Computed values

When the band of the bend of OH bonded to Si (one mode per cell) at the reacting site after the step O-SiMe3* + InMe3 → O-InMe2* + SiMe4 (earlier: SiMe3(NMe2) binds at O-H and loses NMe2 as HNMe2) on low-cristobalite SiO2(101) (single-silanol coverage: 4.9 nm⁻²) (cell covering 1.6 square nanometres) is calculated with r²SCAN+rVV10 (remark: not checked against measurements; the product may have lower forms), the per-cell infrared absorption intensity for light polarized normal to the surface is 36 km/mol.
When NH3-promoted Si–N hydrolysis of the silicon nitride model cluster Si(NH2)2(OH)-NH2 in water (with 3 extra water molecules treated explicitly, 1 mol L⁻¹ etchant, direct pathway involving no adduct) is calculated with LC-ωPBE-D3(BJ)/SMD//B3LYP-D4 (remark: this method missed its lab check), the G_rel of the reactant complex (RC) at 25 °C, with the infinitely separated reactants set to zero is 16.1 kJ/mol, the relative free energy of the TS (Si-O formation, Si-N cleavage and H transfer, separated reactants = 0, 25 °C) is 58.1 kJ/mol and the ΔG of the product complex vs. separated reactants (25 °C) is -35.8 kJ/mol.
We ran PBE0-D3(BJ)//ωB97X-D3(BJ) on gas-phase ligand exchange between Ti(CH3)Cl3 and SiH2Cl2 to form TiHCl3 and SiHCl2CH3 (remark: not checked against measurements) and found that its ΔH_r(T = 298 K) is 2.8 kJ/mol.
When the band of the bend of CH bonded to two C and Pt (mixed with the bend of CH bonded to two C and Ir; C-C stretch of CH bonded to two C and Pt; the 2nd highest in wavenumber of 4 such; one mode per cell) at the reacting site after the step Pt(MeCp)Me3 → Pt(MeCp)Me2* + Me* on bare Ir(111) (1.0 nm² cell) is calculated with r²SCAN+rVV10 (remark: other bonds also changed, which the equation doesn't show; the product may have lower forms), the contribution of the assigned motion to the band is 54 %.
When a Cl atom (bonded to 2 Zn of the surface; Cl-surface Zn 2.25 to 2.47 Å) of the adsorbed product of the step TiCl3* → TiCl2* + Cl* (earlier: TiCl4 dissociates at its bond to Cl) on bare (10-10) facet of hexagonal wurtzite ZnO (at a coverage of 0.75/nm²) is calculated with r²SCAN on r²SCAN+rVV10 geometries (remark: the product may have lower forms), the Q_Bader of Cl (ground state) is -0.59 e, the atoms-in-molecules (AIM) charge on Cl with the core vacancy present and its charge counted is 0.06 e and the ΔN_Bader of the adsorbate (core-hole state minus ground state, overestimates charge transfer) is 0.27.
When the reaction HCOOH* → HCOO* + H* on Ru(0001) precovered with 2.9 TMM per nm² (1.02 nm² cell, tmm: trimethylenemethane) is calculated with harmonic transition-state theory on rev-vdW-DF2 (remark: this method missed its lab check on clean surfaces' barriers; the barrier may be too high, as the path starts above the reactants' lowest state), the log₁₀ of the forward rate constant k_f (s⁻¹) at 200 °C is 10.0, the log₁₀ of the forward rate constant k_f (s⁻¹) at 300 °C is 10.7, the log₁₀ of the forward rate constant k_f (s⁻¹) at 400 °C is 11.1 and the 300 °C reverse rate constant per site at unit coverages, log10(k/s⁻¹) is 1.9.
When SiH3CH3(ads) → SiH2CH3(ads) + H(ads) on WSi2(112) (tetragonal, Si termination, Cl precoverage 8.0 nm⁻²) (1.24 nm² of surface per periodic cell) is calculated with harmonic transition-state theory on rev-vdW-DF2 (remark: this method missed its lab check on clean surfaces' barriers; the surface itself rearranges; the layer rearranges into a lower form than its reference; the layer has a lower arrangement that the search missed; counts from the reactant's rearranged layer; the top may be too high, as its layer is in a higher form than the reactant's; may include a further rebuilding of the surface), the log₁₀ of the forward rate constant k_f (s⁻¹) at 200 °C is -7.9, the log₁₀ of the forward rate constant k_f (s⁻¹) at 300 °C is -4.6 and the log₁₀ of the forward rate constant k_f (s⁻¹) at 400 °C is -2.3.
When a La–Zr defect pair (La_Al–Zr_Al) in sapphire (alumina) (charge state +1) is calculated with r2SCAN, the mean Bader charge on 3 O atoms at 1.6 Å from the defect centre is -1.53 e, the mean Bader charge on 3 O atoms at 2.8 Å from the defect centre is -1.57 e, the mean Bader charge on 2 Al atoms at 3.1 Å from the defect centre is 2.51 e, the mean Bader charge on 3 O atoms at 3.1 Å from the defect centre is -1.56 e, the mean Bader charge on 3 O atoms at 4.2 Å from the defect centre is -1.66 e and the mean Bader charge on 2 O atoms at 5.7 Å from the defect centre is -1.68 e.
When Ru substituting for Cu at the Σ5 (210)[001] symmetric tilt grain boundary in fcc Cu (one Ru atom per 0.14 nm² of boundary, pulled along its normal at 0 K with the lateral lattice held, 30-site bicrystal 3.6 Å across at its narrowest with boundaries 12 Å apart, strain counted from the clean bicrystal's length, tension positive) is calculated with PBEsol, the tensile stress at 0% strain is -1.1 GPa, the tensile stress at 3% strain is 5.4 GPa, the tensile stress at 6% strain is 10.7 GPa, the tensile stress at 9% strain is 14.7 GPa, the tensile stress at 12% strain is 17.6 GPa and the tensile stress at 15% strain is 19.8 GPa.
We ran HSE06//r²SCAN+rVV10 on the removal of one surface atom as InBr(g) on InP(110) slab, initially bare, with Br surface coverage of 8.2 atoms per square nanometre (simulation cell with a 1.47 nm² cross-section parallel to the surface) (remark: not checked against measurements; a rebuilt layer, which a real surface needn't reach; an upper bound) and found that its lowest removal energy found among the sites, with any ligands supplied by the surface is 2.43 eV.
When gaseous AsEt2 (name: diethylarsenic) is calculated with binary-encounter-Bethe (BEB) theory on Hartree-Fock orbitals with an ωB97M-V threshold (remark: this method missed its lab check), the peak electron-impact total ionization cross section (TICS) is 15.3 Å².
We ran HSE06 on r²SCAN geometries on an O atom (bonded to 1 In and 3 Zn; 2.60 Å from the defect) at an O vacancy holding one H (charge -1; as H on metal; the missing O was bonded to 1 In and 3 Zn; nearest metals In at 1.5 Å, Zn at 1.8 Å, Zn at 1.9 Å, Zn at 2.2 Å and In at 3.3 Å) in a-In-Zn-O (cation ratio In:Zn = 1:3) (remark: such values missed their lab check; a learned potential made the glass; it may ionize in a larger cell; metals trap two of the electrons, and in HSE06 such forms are almost never as stable as charge +1) and found that its ¹⁷O quadrupolar coupling constant C_Q is -1.92 MHz.
We ran r2SCAN on a Pt–Na defect pair (Pt_Si–Na_i) in diamond cubic silicon (charge state +1) (remark: such values missed their lab check; the ground state's spin is unsure; one k-point can split like atoms by about 0.3 eV; the frozen core may make Si's shifts 10 to 20% too large) and found that its initial-state Si 2p core-level shift ΔE_B with respect to the perfect crystal for the atom at 4.0 Å from the defect centre is 0.32 eV, its initial-state Si 2p core-level shift ΔE_B with respect to the perfect crystal for the atom at 4.1 Å from the defect centre is 0.39 eV and its ΔE_B(Si 2p) relative to the perfect crystal (initial state, mean of 2 atoms 4.8 Å from the defect centre) is 0.29 eV.
When C at the O position in MgO (magnesium oxide) (Fm-3m, no. 225) (total spin moment of 2 μB in the +2 charge state and 3 μB in the +1 charge state) is calculated with r2SCAN (remark: one charge is never the lowest (negative U); one vibration describes it poorly; from an extrapolated curve; such values missed their lab check), the S (q = +2, from the q = +1 geometry) is 20 and the S (q = +1, from the q = +2 geometry) is 120.
When the band of the In-C stretch of CH3 bonded to In (one mode per cell) at the reacting site after the step InMe3 → InMe2* + Me* on bare Mo(110) (1.1 nm² cell) is calculated with rev-vdW-DF2 (remark: the product may have lower forms), the mean bond distance of the stretching bonds is 2.172 Å.
When [Ce(CHO2)(H2O)7]2+ in water (dodecahedral, doublet, ligand bound by 1 carboxyl O; ligand, in any protonation state: formate) is calculated with B3LYP-D4/C-PCM with no outer waters, the O–H distance for the bond involving the most positive hydrogen atom is 0.970 Å, the zero-point energy correction is 495.3 kJ/mol and the cerium coordination number (CN) is 8.
We ran DD-PBE0 on HSE06 geometries on Si on Ga's site next to Si on Ga's site in zinc-blende GaP (F-43m) (charge +1, spin 1/2, about C2v symmetry, nucleus: Ga with 4 P at 2.34 to 2.37 Å, 3.86 Å from the atom with the most spin, mean of 2 alike) (remark: the isotropic part lacks core polarization) and found that its Fermi contact term for ⁶⁹Ga is 238 MHz and its dipolar hyperfine coupling T(⁶⁹Ga) (A∥ = A_iso + 2T) is 8.22 MHz.
When the reaction Rh(acac)(cod)* → Rh(acac)* + cod* on Rh(111) precovered with 5.1 H per nm² (1.57 nm² cell, acac: acetylacetonate, cod: 1,5-cyclooctadiene) is calculated with RPBE//rev-vdW-DF2 (remark: the clean surface's value is doubtful; only an estimate, as no saddle converged; it binds differently on the clean surface), the transition-state energy relative to that on the clean surface, both referenced to the gas phase is -0.30 eV.
When Li on Zr's site in ZrO2 (Pca21) is calculated with HSE06 (remark: a further charge may be stable), the highest stable charge state is 2 e.
We ran r²SCAN ΔSCF on HSE06 geometries on a Zr atom (bonded to 6 O at 2.07 to 2.33 Å; 2.1 Å from the defect's centre; 4.0 Å into the orthorhombic Hf0.5Zr0.5O2 from the interface) at an O vacancy (charge 0; 4.5 Å into the orthorhombic Hf0.5Zr0.5O2 from the interface) in a stack of (100)-oriented orthorhombic Hf0.5Zr0.5O2 on amorphous SiO2 (remark: atoms' shifts narrowly missed their lab check; one small model of the interface; the alloy is an ordered stand-in) and found that its change in the same atom's Zr 3d binding energy on introducing the defect is -1.03 eV.
We ran PBEsol on Ru2Al3 (I4/mmm) (Os2Al3-type structure, in tension along [110], other stresses relaxed) (remark: not checked against measurements; in r2SCAN an instability sets in before the peak) and found that its engineering tensile strain at peak stress is 27.5 %.
When layered hexagonal phase of ZnO containing lithium at 25% and gallium at 25% of the cation sites, constrained to stay flat (σ = 0, single SQS configuration, Zn24Li12Ga12O48) is calculated with r²SCAN+rVV10, the average QTAIM atomic charge of Zn is 1.31 e, the average QTAIM atomic charge of Li is 0.90 e, the average QTAIM atomic charge of Ga is 1.94 e and the average QTAIM atomic charge of O is -1.36 e.
When the band of the O-H stretch of weakly hydrogen-bonded OH bonded to Al and Mo (one mode per cell) at the reacting site after the step O-H* + MoO2Cl2 → O-MoO2Cl* + HCl on (OH + H)/AlN(10-10) at full coverage (one OH atop each surface Al, one H atop each surface N) (cell covering 0.9 square nanometres) is calculated with PBEsol (remark: the product may have lower forms), the wave number (harmonic) is 3559 cm⁻¹.
When an O atom (bonded to 3 In and 1 Zn; 2.71 Å from the defect) at an O vacancy with one H 3.7 Å away (charge -1; as H on metal; the missing O was bonded to 3 In; the metals nearest to the vacant site are In at 1.9 Å, In at 2.0 Å, In at 2.4 Å, In at 2.7 Å and Zn at 4.0 Å) in a-In-Zn-O (cation ratio In:Zn = 5:1) is calculated with r2SCAN (remark: such values missed their lab check; a learned potential made the glass; the structure isn't a minimum in HSE06; it may ionize in a larger cell; metals trap two of the electrons, and in HSE06 such forms are almost never as stable as charge +1), the ¹⁷O quadrupolar coupling constant C_Q is 3.75 MHz and the asymmetry η_Q of the quadrupole coupling tensor is 0.54.